Computed values

Ti2NiZn5 (I4/mmm) | r2SCAN | average volume per atom 13.9 Å^3/atom
Mn2FePdNi2 (P4mm) | PBEsol | net spin moment 1.96 μ_B/atom
hexagonal MoVS2Se2 (P-6m2), neutral Se on the S site, periodic cell with 24 atoms | HSE06 | D(E) averaged from about 0.4 eV below to about 0.4 eV above EF 0.144 states/eV per atom | spin polarization near the Fermi level 24.49 % | net spin magnetisation per cell 4.077 μ_B | largest single-site spin moment (m_max) 1.192 μ_B
tetragonal Sn3Si5Ge8 (I-4), Si-site B (site 2 of 3), sublattice concentration 1/10 | MACE-MPA-0 (machine-learned potential) | substitution energy E_sub 1.14 eV